interstitial Sn in a-SiCN:H with 21 at.% H, in the 0 charge state, mean over the most stable site of each cell / r²SCAN (remark: this method missed its lab check; the glass is a bond-switching model; the guest binds to a flaw of the glass in some cells) / first-neighbour distance of the Sn atom: 2.09 Å
GaAs (gallium monoarsenide) (space group F-43m, no. 216), Sn_Ga at the As core of the perfect 60° dislocation, Burgers vector 1/2⟨110⟩, line along ⟨110⟩, glide plane (111), core structure: glide set, with a 5/7 ring and a single period, one defect per 16.0 Å of line / r²SCAN / dNN(Sn) at the dislocation core, q = +1: 2.63 Å / Loewdin partial charge of the tin atom at the dislocation core, for overall defect charge +1: 0.49 e / core-centre distance of the minimum-energy site, charge +1: 3.8 Å / excess Voronoi volume of its most stable site in the clean dislocation core, for charge state +1: 10.9 %